Simulation summary

We ran PBEsol on Ca2ZnNAs (No. 11) (remark: without LO-TO splitting) and found that its highest-frequency Γ mode without LO–TO splitting is 628 cm⁻¹. When SrCaGa2 (No. 38) is calculated with PBEsol (remark: without LO-TO splitting), the highest-frequency Γ mode without LO–TO splitting is 196 cm⁻¹.